DFT results

According to LDA, a thin film exposing the (110) face of Sc₄Ru₃Si (about 9 Å thick (on the ordered crystal's own axes)) has an electronic DOS in a window of about ±0.2 eV centered on the Fermi energy of 0.817 states/eV per atom. At the vdW-DF2 level, the (100) surface of Au3SnSb2 in I4/mmm (4.0 Å film) shows an electronic DOS in a window of about ±0.2 eV centered on the Fermi energy of 0.430 states/eV per atom.